Computed values

With PET-OMat-S (machine-learned potential), we obtain for Hf2IrPd [I4/mmm, tetragonal] (remark: without LO-TO splitting) a highest optical phonon frequency at Γ of 134 1/cm.
With r²SCAN, we obtain for LaYRu2Co2B4 [C222] (+1.5% uniaxial strain along [100]) (remark: without LO-TO splitting) a highest optical phonon frequency at Γ of 724 1/cm.
Calculations on Cd3Hg2Zn3S8 [P3m1, trigonal] with Stillinger-Weber (force field) yield a Voigt–Reuss–Hill shear modulus of 34.58 GPa, a Young's modulus (Voigt–Reuss–Hill average) of 90.39 GPa, an elastic constant C11 of 129.8 GPa, an elastic constant C12 of 54.12 GPa, an elastic constant C13 of 50.94 GPa and an elastic constant C33 of 130.6 GPa.
Calculations on Mg2SnSiAs4 [I-4, tetragonal] with HSE06 (remark: without LO-TO splitting) yield a highest optical phonon frequency at Γ of 388 1/cm.
Calculations on ZrMoN [P4/nmm, tetragonal] with PET-OMat-S (machine-learned potential) yield a formation energy per atom of -1.17 eV per atom.
Calculations on Bi2STeBr2 [P3m1] with HSE06+D3 yield a density of 6.175 g/cc, a mean nearest-neighbour distance of 2.929 angstrom, a lattice constant a of 4.168 angstrom, a cell parameter along the c axis of 13.18 angstrom and an average distance from the Br site to its 3 nearest neighbors of 3.061 angstrom.
With r²SCAN+D3(BJ)-ATM, we obtain for Sr2RuH6 [Fm-3m, cubic] (+3% biaxial strain in the (001) plane) (remark: without LO-TO splitting) a highest optical phonon frequency at Γ of 1778 1/cm.
With LDA, we obtain for MgCd3TeS2Se [Pm, monoclinic] a direction-averaged hole mass mh (harmonic mean) of 0.355 m0 and an alloy formation enthalpy from the Pm parent compounds MgCd3S3Se and MgCd3Te3Se of 21.43 meV/atom.